PBEsol predicts that YSc4AlN6 (Pmmm) has a shear modulus (Hill average) of 150.5 GPa, a Young's modulus (Hill average) of 363.2 GPa, a Poisson's ratio (Hill average) of 0.207, a longitudinal speed of sound in a polycrystal of 9.351 km/s, a transverse speed of sound in a polycrystal of 5.686 km/s and an elastic Debye temperature of 833.7 K.
MACE-MPA-0 (machine-learned potential) predicts that Sr2Cu2CdO2S2 (I4/mmm) has a shear modulus (Hill average) of 30.33 GPa, a Young's modulus (Hill average) of 78.62 GPa, an elastic constant C11 of 138.8 GPa, an elastic constant C12 of 72.41 GPa, an elastic constant C13 of 33.75 GPa and an elastic constant C33 of 71.49 GPa.
PBEsol gives Cu2SnS3 (Cmc21) a shear modulus (Hill average) of 28.58 GPa, a Young's modulus (Hill average) of 76.39 GPa, a highest zone-centre vibration of the computed cell of 349.8 cm⁻¹, a Poisson's ratio (Hill average) of 0.336, a longitudinal speed of sound in a polycrystal of 4.891 km/s and a transverse speed of sound in a polycrystal of 2.429 km/s. Measurements on Cu2SnS3 (phase not stated) find a longitudinal speed of sound of 4.95 km/s (298 K, ultrasonic).
PET-OMat-S (machine-learned potential) predicts that HfTiCSb (P-6m2) has a shear modulus (Hill average) of 66.50 GPa, a Young's modulus (Hill average) of 171.4 GPa, an elastic constant C11 of 207.7 GPa, an elastic constant C12 of 94.83 GPa, an elastic constant C13 of 97.80 GPa and an elastic constant C33 of 219.7 GPa.
PET-OMat-S (machine-learned potential) predicts that BaPt4Cd (F-43m) has a shear modulus (Hill average) of 36.58 GPa, a Young's modulus (Hill average) of 99.62 GPa, an elastic constant C11 of 162.6 GPa, an elastic constant C12 of 98.53 GPa, an elastic constant C44 of 39.97 GPa and a Poisson's ratio (Hill average) of 0.361.
MACE-MPA-0 (machine-learned potential) gives IrRh3P4S4 (R3) a shear modulus (Hill average) of 94.95 GPa, a Young's modulus (Hill average) of 237.9 GPa, a highest zone-centre vibration of the computed cell of 401.3 cm⁻¹, an energy of mixing from IrPS and RhPS in the P213 structure of 1.308 meV/atom, a Poisson's ratio (Hill average) of 0.253 and a longitudinal speed of sound in a polycrystal of 6.585 km/s.
PBEsol gives Ca4Cd4Si3Ge (I4mm) a shear modulus (Hill average) of 35.19 GPa, a Young's modulus (Hill average) of 87.37 GPa, a highest zone-centre vibration of the computed cell of 254.1 cm⁻¹, an energy of mixing from CaCdGe and CaCdSi in the P4/nmm structure of 0.142 meV/atom, a Poisson's ratio (Hill average) of 0.241 and a longitudinal speed of sound in a polycrystal of 4.687 km/s.
rVV10 predicts that CdGa2GeO6 (P-3m1) has a shear modulus (Hill average) of 37.93 GPa, a Young's modulus (Hill average) of 99.34 GPa, an elastic constant C11 of 200.9 GPa, an elastic constant C12 of 103.5 GPa, an elastic constant C13 of 51.99 GPa and an elastic constant C33 of 80.30 GPa.
PET-OMAD-S (machine-learned potential) gives Na4KH5 (R-3m) a shear modulus (Hill average) of 15.85 GPa, a Young's modulus (Hill average) of 37.01 GPa, an elastic constant C11 of 36.76 GPa, an elastic constant C12 of 10.42 GPa, an elastic constant C13 of 6.83 GPa and an elastic constant C33 of 45.52 GPa.
PBEsol predicts that Mg2KInS4 (I-42m) has a shear modulus (Hill average) of 11.84 GPa, a Young's modulus (Hill average) of 31.82 GPa, an elastic constant C11 of 91.89 GPa, an elastic constant C12 of 42.59 GPa and an elastic constant C13 of 34.39 GPa.
PBEsol gives Au2InAlS2Se2 (P1) a shear modulus (Hill average) of 14.69 GPa, a Young's modulus (Hill average) of 38.51 GPa, a Poisson's ratio (Hill average) of 0.311, a longitudinal speed of sound in a polycrystal of 2.805 km/s and a transverse speed of sound in a polycrystal of 1.470 km/s.
PBEsol predicts that ScInN2 (Pmmm) has a shear modulus (Hill average) of 120.2 GPa, a Young's modulus (Hill average) of 299.4 GPa, a Poisson's ratio (Hill average) of 0.245, a longitudinal speed of sound in a polycrystal of 7.369 km/s and a transverse speed of sound in a polycrystal of 4.282 km/s.